DFT results

At the r²SCAN level, monoclinic As2 Cu1 Eu2 Ni1 (space group Pc, monoclinic) shows a calculated band-gap energy of 0.0 eV.
At the PBE against the same mixture level, orthorhombic K2 P2 Pt1 (space group Cmcm, orthorhombic) (compare: mixture) shows a ΔE$_{PBE}$ vs. competing-phase mixture of 16 meV per atom.
According to r²SCAN+rVV10, trigonal As30 Sb8 Si16 Te9 (space group P$\bar{3}$, trigonal) has a magnetic moment of 0.0 μB/atom.
At the HSE06 level, Bi2TeS2 (space group R3m) shows a calculated band-gap energy of 1.2 eV.
According to r²SCAN+rVV10, hexagonal Ca3 Gd2 Pb3 (space group P6$_{3}$/mcm, hexagonal) has a magnetic moment of 0.0 μB/atom.
According to r²SCAN+U, triclinic O8 V5 (space group P$\bar{1}$, triclinic) has a magnetic moment of 0.7 μB/atom.
At the r²SCAN level, monoclinic Ca1 I2 O6 (space group C2/c, monoclinic) shows a magnetic moment of 0.0 μB/atom.
At the r²SCAN+rVV10 level, rhombohedral Cs1 Sb1 Se3 Sn1 (space group R3m, rhombohedral) shows a calculated density of 4.88 g/cm3, an energy relative to competing phases of 84 meV per atom and an energy of cohesion of 3.17 eV per atom.
At the r²SCAN level, monoclinic Mn7 O12 Th1 (space group Pm, monoclinic) shows a calculated density of 6.46 g/cm3, an energy relative to competing phases of 96 meV per atom, an energy of cohesion of 5.43 eV per atom and a Fermi-level density of states of 0.16 per eV per atom.
At the PBEsol+DMFT at 600 K level, monoclinic Cr3 K2 O8 Sb1 (space group C2/m, monoclinic) (double counting: following, kelvin: 600) shows a share of the density of states projected onto magnetic ions at the poorer gap edge in dynamical mean-field theory (0 if there is no gap or a wide band sets it) of 81 %.
According to HSE06, SrLaAuO4 (space group I4mm) has a magnetic moment of 0.0 μB/atom.
According to anisotropic Eliashberg theory in PBEsol, hexagonal Al1 Si1 Sr1 (space group P$\bar{6}$m2, hexagonal) has a T$_{c}$ (aniso. Eliashberg) of 4.8 K. Experiment gives Al1 Si1 Sr1 (phase not stated) a superconducting temperature of 5.1 K.